{"formula": "h-boron nitride", "sg": "P6_3/mmc", "case": "vacancy–H complex (V_N–H_i), at the measured lattice, charge +1, spin 1/2, about Cs symmetry, nucleus: B with 3 N at 1.42 to 1.45 Å, 2.5 Å from the atom with the most spin", "xc": "r2SCAN on HSE06 geometries", "remark": "this charge is never the stable one; in a test radical the isotropic part was over 25% off the all-electron value", "¹¹B Fermi contact term A_iso [MHz]": 23.8, "¹¹B anisotropic hyperfine constant b (A∥ = a + 2b) [MHz]": 1.65}